Task: estimate the HSE06 on r²SCAN geometries result for an O atom (bonded to 1 Ga and 2 Zn; 3.43 Å from the defect) at an O vacancy (charge 0; the missing O was bonded to 1 In and 3 Zn; nearest metals Zn at 1.8 Å, In at 1.9 Å, Zn at 2.3 Å and Zn at 2.7 Å) in low-density amorphous InGaZnO4 (5.24 g/cm³) (remark: such values missed their lab check; a learned potential made the glass).
Answer: oxygen-17 quadrupolar coupling C_Q 5.32 MHz

Q: What does transition-state theory on r²SCAN+rVV10 give for the reaction C-H* + RuO4 → C-(RuO4·H)* at a full inhibitor layer of butyl(dimethylamino)dimethylsilane (bound by SiMe2(nBu)(NMe2) + H* → SiC6H15* + C2H7N; 0.7 per nm²) on methylated amorphous SiO2 as a model for SiOCH, with 2.8 Si–CH3 nm⁻² and 1.4 OH nm⁻² (cell footprint 1.45 nm², gas pressure set to 10 Pa) (remark: not checked against measurements; one patch of a glass that a learned potential made; the product can fall back, so it assumes a further step that takes 1 s; the slab may have a lower form; with estimated vibrations)?
A: The log10 of the net rate per site in s⁻¹ at 150 °C, ignoring competing reactions is -9.5, the log10 of the net rate per site in s⁻¹ at 250 °C, ignoring competing reactions is -7.6 and the log10 of the net rate per site in s⁻¹ at 350 °C, ignoring competing reactions is -7.3.